{"compound": "SrPd2P4", "system": "(100) film, about 10 Å thick, orientation given in the ordered crystal's axes, with antimony in place of the outermost phosphorus", "method": "HSE06", "E_vac − EF [eV]": 3.94}